First-principles data

crystal & functional & remark & reaction energy for separately adsorbed reactants and products [eV] \\
\hline
*RhH(CO)$_{4}$ + *H → *Rh(CO)$_{4}$ + *H$_{2}$ on Rh(111) & RPBE//rev-vdW-DF2 & this method puts whole depositions too far uphill; a bond is so stretched that an adsorbate may be little more than its pieces; a ligand is bound by another atom than usual & -0.29 \\